Calculated properties

formula; space group; system; theory; result
Ge₂Si₇C; R3m, rhombohedral; -; HSE; average DOS within approximately ±0.2 eV of the Fermi level 0.019 states/eV per atom
Y₂Ag₂Mg₃; C2/m, monoclinic; -; r²SCAN; computed bandgap 0.0 eV
MgAu₁₄Al; P4/mmm, tetragonal; neutral Vac_Au (site 3 of 5), supercell size: 32 atoms, reference: pure elements; r²SCAN; defect formation energy 0.5 eV
bromine(I) chloride (BrCl); Cmcm, orthorhombic; -; r²SCANh; "computed largest energy gap near the Fermi level 2.746 eV; computed HOMO-LUMO gap 2.746 eV"